Calculations on Au₃Zn (P4/mmm, No. 123) with vdW-DF-cx yield an elastic modulus C13 of 154.8 GPa, an elastic modulus C33 of 155.1 GPa, an elastic modulus C44 of 54.86 GPa, a ν_VRH of 0.449, a polycrystalline longitudinal sound velocity of 3.253 km/s and a polycrystalline transverse sound velocity of 0.989 km/s. Calculations on zinc silicon nitride (ZnSiN₂) (R3̄m, No. 166) with PBEsol yield an elastic modulus C13 of 102.7 GPa, an elastic modulus C33 of 500.0 GPa, an elastic modulus C44 of 65.83 GPa, a ν_VRH of 0.284, a polycrystalline longitudinal sound velocity of 8.442 km/s and a polycrystalline transverse sound velocity of 4.639 km/s. With PBEsol, we obtain for CsNaMg₂Sb₂ (P4mm, No. 99) an elastic modulus C13 of 10.68 GPa, an elastic modulus C33 of 22.28 GPa, an elastic modulus C44 of 4.24 GPa, a ν_VRH of 0.288, a polycrystalline longitudinal sound velocity of 2.887 km/s and a polycrystalline transverse sound velocity of 1.575 km/s. Calculations on Cd2HgZn3Te6 (P3m1) with PBEsol yield an elastic modulus C13 of 29.06 GPa, an elastic modulus C33 of 82.08 GPa, an elastic modulus C44 of 15.30 GPa, a ν_VRH of 0.326, a polycrystalline longitudinal sound velocity of 3.324 km/s and a polycrystalline transverse sound velocity of 1.691 km/s. Calculations on TiCd₂Sn (P4/mmm, No. 123) with HSE06 yield an elastic modulus C13 of 56.63 GPa, an elastic modulus C33 of 126.3 GPa, an elastic modulus C44 of 41.69 GPa, a ν_VRH of 0.298, a polycrystalline longitudinal sound velocity of 4.139 km/s and a polycrystalline transverse sound velocity of 2.220 km/s. Calculations on SrBeSbH (P3m1) with PBEsol yield an elastic modulus C13 of 24.77 GPa, an elastic modulus C33 of 78.29 GPa, an elastic modulus C44 of 42.36 GPa, a ν_VRH of 0.184, a polycrystalline longitudinal sound velocity of 4.715 km/s and a polycrystalline transverse sound velocity of 2.933 km/s. With PBEsol, we obtain for LuSb₂O₄Cl (P4/mmm, No. 123) an elastic modulus C13 of 36.73 GPa, an elastic modulus C33 of 105.9 GPa, an elastic modulus C44 of 30.47 GPa, a ν_VRH of 0.267, a polycrystalline longitudinal sound velocity of 4.638 km/s and a polycrystalline transverse sound velocity of 2.615 km/s. Calculations on Rb₂HgGeSe₄ (I4̄2m, No. 121) with PBEsol yield an elastic modulus C13 of 8.74 GPa, an elastic modulus C33 of 67.19 GPa, an elastic modulus C44 of 6.24 GPa, a ν_VRH of 0.301, a polycrystalline longitudinal sound velocity of 2.531 km/s and a polycrystalline transverse sound velocity of 1.349 km/s. Calculations on V2PtC (R3m) with PBEsol yield an elastic modulus C13 of 173.2 GPa, an elastic modulus C33 of 489.4 GPa, an elastic modulus C44 of 118.3 GPa, a ν_VRH of 0.291, a polycrystalline longitudinal sound velocity of 6.241 km/s and a polycrystalline transverse sound velocity of 3.385 km/s. Calculations on FeIn₂Si (P6₃/mmc, No. 194) with PBEsol yield an elastic modulus C13 of 65.14 GPa, an elastic modulus C33 of 51.17 GPa, an elastic modulus C44 of 17.62 GPa, a maximum local spin moment of 0.979 Bohr magnetons, a ν_VRH of 0.358 and a polycrystalline longitudinal sound velocity of 3.706 km/s. Calculations on magnesium germanium nitride (MgGeN₂) (I4̄2d, No. 122) with PBEsol yield an elastic modulus C13 of 135.6 GPa, an elastic modulus C33 of 176.2 GPa, an elastic modulus C44 of 134.7 GPa, a ν_VRH of 0.283, a polycrystalline longitudinal sound velocity of 7.691 km/s and a polycrystalline transverse sound velocity of 4.229 km/s. Calculations on BeZnTe₂ (I4̄2d, No. 122) with HISS yield an elastic modulus C13 of 40.77 GPa, an elastic modulus C33 of 87.85 GPa, an elastic modulus C44 of 44.03 GPa, a ν_VRH of 0.247, a polycrystalline longitudinal sound velocity of 4.369 km/s and a polycrystalline transverse sound velocity of 2.534 km/s. With PBEsol+D4+SOC, we obtain for RbK4AuSb2 (R-3m) an elastic modulus C13 of 5.92 GPa, an elastic modulus C33 of 44.88 GPa, an elastic modulus C44 of 1.81 GPa and a ν_VRH of 0.349. With PBEsol, we obtain for TiCoAl2 (P4/mmm) an elastic modulus C13 of 114.2 GPa, an elastic modulus C33 of 194.2 GPa, an elastic modulus C44 of 131.2 GPa, an isotropically averaged Drude plasma energy of 4.444 eV, a basal-plane Drude plasma energy ħω_p of 4.371 eV and a Drude ħω_p (c-axis component) of 4.586 eV. With PBEsol, we obtain for La₂AsTe (P4/mmm, No. 123) an elastic modulus C13 of 15.70 GPa, an elastic modulus C33 of 173.8 GPa, an elastic modulus C44 of 19.69 GPa, a ν_VRH of 0.276, a polycrystalline longitudinal sound velocity of 4.200 km/s and a polycrystalline transverse sound velocity of 2.336 km/s. Calculations on LiLaS₂ (I4₁/amd, No. 141) with PBEsol yield an elastic modulus C13 of 25.76 GPa, an elastic modulus C33 of 44.09 GPa, an elastic modulus C44 of 20.12 GPa, a ν_VRH of 0.289, a polycrystalline longitudinal sound velocity of 4.526 km/s and a polycrystalline transverse sound velocity of 2.466 km/s. Calculations on WMoSi2 (P-6m2) with PBEsol yield an elastic modulus C13 of 197.1 GPa, an elastic modulus C33 of 406.1 GPa, an elastic modulus C44 of 201.2 GPa, an isotropically averaged Drude plasma energy of 3.795 eV, a basal-plane Drude plasma energy ħω_p of 3.656 eV and a Drude ħω_p (c-axis component) of 4.060 eV. With PBEsol, we obtain for LaPd₂In (R3̄m, No. 166) an elastic modulus C13 of 57.19 GPa, an elastic modulus C33 of 96.17 GPa, an elastic modulus C44 of 29.40 GPa, a ν_VRH of 0.329, a polycrystalline longitudinal sound velocity of 3.747 km/s and a polycrystalline transverse sound velocity of 1.890 km/s. Calculations on KAgTe (P4/nmm, No. 129) with PBEsol yield an elastic modulus C13 of 18.77 GPa, an elastic modulus C33 of 38.51 GPa, an elastic modulus C44 of 9.20 GPa, a ν_VRH of 0.300, a polycrystalline longitudinal sound velocity of 2.853 km/s and a polycrystalline transverse sound velocity of 1.524 km/s. Calculations on Mg₂CdZn₃Se₆ (P3m1, No. 156) with PBEsol yield an elastic modulus C13 of 36.99 GPa, an elastic modulus C33 of 100.6 GPa, an elastic modulus C44 of 14.79 GPa, a ν_VRH of 0.346, a polycrystalline longitudinal sound velocity of 4.143 km/s and a polycrystalline transverse sound velocity of 2.008 km/s. Calculations on KNbO₂ (R3m, No. 160) with PBEsol yield an elastic modulus C13 of 48.50 GPa, an elastic modulus C33 of 311.6 GPa, an elastic modulus C44 of 61.03 GPa, a ν_VRH of 0.249, a polycrystalline longitudinal sound velocity of 7.049 km/s and a polycrystalline transverse sound velocity of 4.076 km/s. Calculations on BaInAs (P3m1, No. 156) with PBEsol yield an elastic modulus C13 of 27.87 GPa, an elastic modulus C33 of 42.54 GPa, an elastic modulus C44 of 29.45 GPa, a ν_VRH of 0.276, a polycrystalline longitudinal sound velocity of 3.292 km/s and a polycrystalline transverse sound velocity of 1.832 km/s. Calculations on MoRh (P-6m2) with PBEsol yield an elastic modulus C13 of 183.0 GPa, an elastic modulus C33 of 544.7 GPa, an elastic modulus C44 of 142.9 GPa, a ν_VRH of 0.314, a polycrystalline longitudinal sound velocity of 6.287 km/s and a polycrystalline transverse sound velocity of 3.273 km/s. Calculations on Sc₂RhNi (P4/mmm, No. 123) with HSE06 yield an elastic modulus C13 of 101.7 GPa, an elastic modulus C33 of 176.8 GPa, an elastic modulus C44 of 55.46 GPa, a ν_VRH of 0.320, a polycrystalline longitudinal sound velocity of 5.579 km/s and a polycrystalline transverse sound velocity of 2.868 km/s. With PBEsol, we obtain for Ag₂InBSe₄ (I4̄, No. 82) an elastic modulus C13 of 57.37 GPa, an elastic modulus C33 of 79.07 GPa, an elastic modulus C44 of 15.62 GPa, a ν_VRH of 0.387, a polycrystalline longitudinal sound velocity of 3.820 km/s and a polycrystalline transverse sound velocity of 1.640 km/s. Calculations on ZrIn₂Al (I4̄m2, No. 119) with HSE06 yield an elastic modulus C13 of 43.65 GPa, an elastic modulus C33 of 171.1 GPa, an elastic modulus C44 of 62.97 GPa, a ν_VRH of 0.220, a polycrystalline longitudinal sound velocity of 5.063 km/s and a polycrystalline transverse sound velocity of 3.034 km/s. Calculations on MgCdZnSe3 (R3m) with HSEsol yield an elastic modulus C13 of 39.37 GPa, an elastic modulus C33 of 98.71 GPa, an elastic modulus C44 of 15.88 GPa, a ν_VRH of 0.349, a polycrystalline longitudinal sound velocity of 4.135 km/s and a polycrystalline transverse sound velocity of 1.992 km/s. Calculations on PdZnAgCu (P4mm, No. 99) with PBEsol yield an elastic modulus C13 of 143.4 GPa, an elastic modulus C33 of 156.7 GPa, an elastic modulus C44 of 84.72 GPa, an isotropically averaged Drude plasma energy of 7.075 eV, a basal-plane Drude plasma energy ħω_p of 6.956 eV and a Drude ħω_p (c-axis component) of 7.308 eV. With PBEsol, we obtain for MgYPt2 (P4/mmm) an elastic modulus C13 of 102.5 GPa, an elastic modulus C33 of 186.8 GPa, an elastic modulus C44 of 45.68 GPa, an isotropically averaged Drude plasma energy of 5.441 eV, a basal-plane Drude plasma energy ħω_p of 6.018 eV and a bulk resistivity × MFP, directional mean of 15.20 10⁻¹⁶ Ω m². Calculations on NiIn₂ (P4/mmm, No. 123) with HSE06 yield an elastic modulus C13 of 63.31 GPa, an elastic modulus C33 of 160.1 GPa, an elastic modulus C44 of 29.98 GPa, a ν_VRH of 0.305, a polycrystalline longitudinal sound velocity of 4.176 km/s and a polycrystalline transverse sound velocity of 2.213 km/s. With HSE06, we obtain for Nb2Mn (I4/mmm) an elastic modulus C13 of 140.9 GPa, an elastic modulus C33 of 343.3 GPa, an elastic modulus C44 of 99.52 GPa, a ν_VRH of 0.296, a polycrystalline longitudinal sound velocity of 6.389 km/s and a polycrystalline transverse sound velocity of 3.442 km/s. Calculations on SrPtGe2 (R-3m) with PBEsol yield an elastic modulus C13 of 44.73 GPa, an elastic modulus C33 of 81.61 GPa, an elastic modulus C44 of 38.94 GPa, an isotropically averaged Drude plasma energy of 4.580 eV, a basal-plane Drude plasma energy ħω_p of 4.995 eV and a Drude ħω_p (c-axis component) of 3.609 eV.